Simulation summary

An As substitutional on Sn (As_Sn) (site 6 of 7) in Sn₇Ge₂Si₅ (space group Imm2) (1-in-14 replacement) was studied in LDA, where its N(E) within ~0.4 eV of EF equals 0.203 states/eV per atom.